Calculated properties

dissociation of adsorbed RuH(PF3)4 into adsorbed Ru(PF3)4 and H on Ru(0001) | harmonic transition-state theory on rev-vdW-DF2 (remark: this method missed its lab check on barriers; the barrier may be too low, as DFT didn't follow the whole path) | log₁₀(k_−1/s⁻¹), reverse step, per site with θ = 1 for each reacting adsorbate, T = 300 °C 5.2
SrIr2B2 in Fddd, r2SCAN structure, axes a < b < c | LAK + Boltzmann transport with a constant mean free path (remark: the same calculation in r2SCAN missed its lab check; the mean Hall coefficient's sign depends on the scattering that is assumed; so anisotropic that a polycrystal's value can lie far from the mean) | low-field ordinary Hall constant at 295 K for a field applied along the a direction (positive if hole-like) 24.4 ×10⁻¹⁰ m³/C | 295 K ordinary Hall coeff. (low field, B along b, − for electrons, + for holes) 5.75 ×10⁻¹⁰ m³/C | R_H (ordinary, B → 0, B ∥ c, T = 295 K, negative if electron-like) -10.7 ×10⁻¹⁰ m³/C | direction-averaged initial slope dρ_H/dB of the ordinary Hall resistivity at 295 K (negative if electron-like) 6.50 ×10⁻¹⁰ m³/C
gas-phase reaction InF3(thf) → InF3 + THF, thf: tetrahydrofuran | ωB97M-V//PBE0-D3(BJ) (remark: this method missed its lab check) | bond dissociation enthalpy at 298 K 126.8 kJ mol⁻¹ | Δ_rG (298 K, 1 bar) 82 kJ mol⁻¹ | Δ_rG (500 K, 1 bar) 51 kJ mol⁻¹ | Δ_rG (700 K, 1 bar) 20 kJ mol⁻¹
gas-phase reaction NiCl2(thf) → NiCl2 + THF, thf: tetrahydrofuran | PBE0-D3(BJ) | interatomic distance from nickel to the oxygen atom of the leaving ligand in the reactant 1.989 Å | total Wiberg-Mayer bond order to the dissociating ligand 0.23 | compliance-based force constant of the bond that breaks 123 N/m | net charge on the dissociating ligand in the undissociated reactant from Bader analysis 0.09 e | D_e (frozen fragment geometries) 118 kJ mol⁻¹
F* on Pt(111), 2.1 F/nm², most stable site | RPBE on rescaled rev-vdW-DF2 geometries (remark: the same calculation in rev-vdW-DF2 missed its lab check on pure metals) | adsorption energy (F taken from gaseous HF minus ½ H2, negative if exothermic) 0.89 eV
freestanding (111)-oriented monoclinic Hf0.5Zr0.5O2 (P21/c) thin film with a thickness of 8 cation layers, hafnium planes alternating with zirconium planes, each surface having 4 oxygen atom(s) per 49 Å² cell replaced with 2 fluorine atoms apiece | r2SCAN+rVV10 (remark: not checked against measurements) | (d_7,8 − d_bulk)/d_bulk for cation planes numbered from the face with higher E_vac 2.9 %
amorphous mixed oxide of indium, gallium and zinc in the atomic proportions 10:1:1, O atom (bonded to 2 In and 1 Zn at 2.01 to 2.17 Å), non-defective cell, melt-quench realization 2 | r2SCAN meta-GGA (remark: such values missed their lab check; a learned potential made the glass) | ¹⁷O NMR quadrupolar coupling parameter C_Q 3.21 MHz | EFG tensor asymmetry 0.61
dissociative ionization of gas-phase LaBr2(NH2) by electron impact to give LaBr(NH2)⁺ + Br + 2e⁻ | ωB97M-V//ωB97X-D3(BJ) (remark: not checked against measurements) | reaction threshold energy from thermochemistry at 0 K 10.08 eV
free-standing cubic (P-43m) ZrO2(111) slab with 5 cation layers, at +3% biaxial strain, bare, held to its symmetry | r2SCAN+rVV10 (remark: not checked against measurements; keeps its phase only while its symmetry is held) | mean bond distance from O to its 3 nearest-neighbor cations at the surface the polarization points toward 2.20 Å | average Bader charge on O atoms bonded to 3 cations at the positively polarized surface -1.34 e | mean bond distance from O to its 4 nearest-neighbor cations at the surface the polarization points toward 2.25 Å | average Bader charge on O atoms bonded to 4 cations at the positively polarized surface -1.35 e
Si in Fd-3m, Ge on Si's site at the intrinsic stacking fault on (111), charge 0 | HSE06 on r2SCAN geometries (VASP) (remark: not checked against measurements) | ΔE_seg (site adjacent to the fault plane, nearest position, negative = segregation favored) -0.010 eV | ΔE_seg (most favorable site near the fault, negative = segregation favored) -0.012 eV
m-HfO2, Si-vacancy pair (Si(Hf)–V(Hf)), ground-state configuration in each charge state | r2SCAN meta-GGA (remark: not checked against measurements) | V_rel (q = -3, E_F = VBM) 8.4 Å3 | relaxation volume of the defect with charge -3, electron chemical potential at the CBM 5.8 Å3
reaction CH* → C* + H* on Si-terminated PtSi(011) (axes b < a < c) | r2SCAN+rVV10//rev-vdW-DF2 (remark: the same calculation in rev-vdW-DF2 missed its lab check; the surface itself rearranges) | barrier height from the adsorbed reactant to the transition state 2.27 eV